Calculated properties

formula; symmetry; system; theory; remark; result
CaYRh₂; #123; -; OFR2; -; calculated band gap Eg 0.00 eV
Pt₇Ni; #225; +1% biaxial strain parallel to (001); GGA-PBEsol; -; lowest zone-center optical phonon frequency (negative if imaginary) 79.24 cm-1
Co₂Al₃; #139; -; rev-vdW-DF2; -; cell volume per atom 12.3 Å3/atom
Cs₄Au₂SbP; #38; -; LDA; -; mixing enthalpy with respect to Cmcm Cs₂AuSb and Cmcm Cs₂AuP 1.737 meV/atom
PbTi2SnO6; Amm2; -; r²SCAN; -; "length of lattice vector a 3.819 Å; cell parameter along the b axis 7.607 Å; crystallographic density Dx 6.397 g/cm3; mean nearest-neighbour distance 1.965 Å; min. O–1NN distance 1.723 Å; longest O–neighbour distance in the first coordination sphere 2.023 Å"
Cs₂ScAlTe₄; #5; -; GGA-PBEsol; -; εs 8.6
K2NiF4-type rubidium tetrafluorozincate; -; -; TASK; -; calculated minimum direct band gap 8.197 eV
ZnAl₄As₄S; #160; -; GAM; -; cell volume per atom 23.4 Å3/atom
Nb₈V; #139; -; GFN1-xTB (tight binding); -; "polycrystalline shear modulus in the Voigt-Reuss-Hill approximation 43.09 GPa; Young's modulus E in the Hill approximation 114.2 GPa; elastic stiffness constant C11 152.3 GPa; elastic stiffness constant C12 91.18 GPa; elastic stiffness constant C13 91.12 GPa; elastic stiffness constant C33 131.9 GPa"
Na₂Zn₂PAs; #187; -; r²SCAN; -; ΔEf -0.54 eV atom⁻¹
ScAlCO; #186; uniaxial strain ε = +0.8% along [1-100]; GGA-PBEsol; -; "strain energy 0.658 meV/atom; uniaxial stress (tension positive) 2.439 GPa"
InGeTe₃; #148; -; r2SCAN+D3(BJ); doubtful; direction-averaged hole mass mh (harmonic mean) 0.546 m0
Ir₂InPb; #123; -; vdW-DF-cx; -; bulk modulus B 171 GPa
SrSe3; P-421m; -; evGW0@r2SCAN; -; calculated minimum direct band gap 2.511 eV
WMoSiGe₃; #8; uniaxial strain ε = -0.5% along [100]; GGA-PBEsol; -; "DOS within ~0.2 eV of EF 0.193 states/eV per atom; strain energy 0.417 meV/atom; uniaxial stress (tension positive) -1.955 GPa"
CdI2-type zirconium(IV) telluride; -; uniaxial strain ε = +1.5% along [1-100]; LDA; without LO-TO splitting; highest-frequency Γ mode without LO–TO splitting 221 cm-1